Formula, Space group, Case, Functional, Remark, Result
an O vacancy with added 2 H near the interface of amorphous HfO2 on amorphous SiO2, -, 2.0 Å into the amorphous HfO2 from interface 1, HSE06 hybrid DFT, one site in one model; the defect moves or rebonds away from this site; a lower structure may be missing; the passivant doesn't stay bonded at the defect; an unsure charge correction; not checked against measurements, "BE (positive if bound) vs. 2 separate interstitial H 3.8 Å into a-HfO2, E_F set at the a-HfO2 VBM -1.90 eV"
clean (100) surface of CoO, -, "reaction Co(Me2amd)2* + 2 H* (on O) → Co vacancy holding 2 H + Co(Me2amd)2(g) (Me2amd = N,N'-dimethylacetamidinate) at a top Co atom (originally bonded to 5 O), surface unit cell of 1.42 nm²", r²SCAN+rVV10, not checked against measurements; a structure isn't fully relaxed; another spin state is close in energy; crowded by its periodic images; includes a rearrangement of the surface, etch product desorption energy 3.67 eV
ZnInGaO4, R3m, Ir on Ga's site, HSE06 hybrid DFT, "spin-orbit coupling matters here, and is left out; less sure for a partly filled d or f shell; a charge may not be stable; the carriers may be the host's own; the host's gap may be too narrow", triple donor level (3+/2+) above E_v 0.05 eV
unsupported (01-12) slab of corundum-type α-Al2O3 (space group R-3c) containing 8 cation layers, -, "indices based on a 4.8 × 4.8 × 13.0 Å unit cell, Cl substituted for 1 O per 24 Å² on each face, 2 Cl per O removed", r²SCAN+rVV10, not checked against measurements, "interlayer spacing between cation layers 1 and 2 (numbered from the surface, averaged over both faces) 1.878 angstrom; interlayer spacing between cation layers 2 and 3 (numbered from the surface, averaged over both faces) 2.027 angstrom; interlayer spacing between cation layers 3 and 4 (numbered from the surface, averaged over both faces) 1.422 angstrom; interlayer spacing between cation layers 4 and 5 (numbered from the surface, averaged over both faces) 2.052 angstrom"